SrO2 in Cmcm, -3% uniaxial strain along [100] by LDA -> wavenumber of the lowest-lying optical phonon at the Brillouin zone centre (negative if imaginary) 103.4 cm-1, mean electronic dielectric constant ε∞ 2.924, directionally averaged long-wavelength refractive index 1.710